Computed values

GeLi2NpSe4 (P2/m) was studied in r²SCAN shifted to the HSE06 gap, where its theoretical absorption onset relative to the band gap equals 0.14 eV, its direct absorption onset at α = 10 μm⁻¹ equals 2.54 eV, its direct absorption coefficient at 589 nm equals 6.5 per μm and its ideal solar cell efficiency for a 0.5 μm thick absorber with direct absorption only equals 27.6 %.